Computed values

r²SCAN gives ReB6O12 (space group P-1) (remark: the magnetic order is undecided) a maximum on-site magnetic moment of 0.43 μB, a saturation magnetization of 0.06 T and a ferromagnetic stabilization energy relative to the lowest competing magnetic order of 0.0 meV per magnetic atom.
r2SCAN+rVV10 gives Ag11MnGeAs3Se16 (space group Cm) (remark: the magnetic order is undecided) a maximum on-site magnetic moment of 4.26 μB, a saturation magnetization of 0.07 T and a ferromagnetic stabilization energy relative to the lowest competing magnetic order of -4 meV per magnetic atom.
r²SCAN gives B2 Co2 Fe3 (space group Cmmm) a maximum on-site magnetic moment of 3.10 μB, a saturation magnetization of 1.92 T, an abs(P(EF)) of 48 % and a ferromagnetic stabilization energy relative to the lowest competing magnetic order of 7 meV per magnetic atom.
r²SCAN gives half-Heusler TiRuSb a maximum on-site magnetic moment of 0.55 μB, a saturation magnetization of 0.18 T, an abs(P(EF)) of 48 % and a ferromagnetic stabilization energy relative to the lowest competing magnetic order of 15 meV per magnetic atom.
r²SCAN gives Fe8 Mn3 Si5 (space group Pm-3m) a maximum on-site magnetic moment of 2.88 μB, a saturation magnetization of 0.00 T, an abs(P(EF)) of 0.00 % and a ferromagnetic stabilization energy relative to the lowest competing magnetic order of -29 meV per magnetic atom.
r2SCAN+rVV10 predicts that Ba1 Hf1 Se2 (space group P63/mmc) (remark: the magnetic order is undecided) has a maximum on-site magnetic moment of 0.13 μB, a saturation magnetization of 0.04 T, an abs(P(EF)) of 32 % and a ferromagnetic stabilization energy relative to the lowest competing magnetic order of 3 meV per magnetic atom.
r2SCAN+U gives Ba3 Fe4 Hg1 O32 S8 (space group P-3) (remark: the magnetic order is undecided) a maximum on-site magnetic moment of 4.07 μB, a saturation magnetization of 0.11 T and a ferromagnetic stabilization energy relative to the lowest competing magnetic order of -3 meV per magnetic atom.
r²SCAN predicts that CsSc6Se8 (space group P2/m) (remark: the magnetic order is undecided) has a maximum on-site magnetic moment of 0.12 μB, a saturation magnetization of 0.01 T and an abs(P(EF)) of 45 %.
PBE0 predicts that Ca15 O32 Rh1 (space group I4/mmm) (remark: the magnetic order is undecided) has a maximum on-site magnetic moment of 2.17 μB and a saturation magnetization of 0.06 T.
r2SCAN+D4 predicts that yttrium dichloride (space group P63/mmc) has a maximum on-site magnetic moment of 0.33 μB, a saturation magnetization of 0.00 T and a ferromagnetic stabilization energy relative to the lowest competing magnetic order of -1 meV per magnetic atom.
r²SCAN predicts that Gd2 Lu1 Mg2 N1 O11 Si3 (space group I-4) (remark: the magnetic order is undecided) has a maximum on-site magnetic moment of 6.85 μB, a saturation magnetization of 0.00 T and a ferromagnetic stabilization energy relative to the lowest competing magnetic order of 0.0 meV per magnetic atom.
r2SCAN+rVV10 predicts that Ba2Ca3Sb3 (space group P63/mcm) has a maximum on-site magnetic moment of 0.05 μB and a saturation magnetization of 0.00 T.